Within DFT (LDA), Ta₂VC₃ in Immm (-0.75% biaxial strain in the (100) plane) is found to have a longest Ta bond length in the first coordination shell of 2.196 angstrom and an out-of-plane strain ε⊥ for the (100) orientation of 0.478 %.

Ta₃WN₄ in Imm2 (-2% biaxial strain in the (010) plane) was studied in DFT-r2SCAN, where its longest Ta bond length in the first coordination shell equals 2.215 angstrom and its out-of-plane strain ε⊥ for the (010) orientation equals 0.959 %.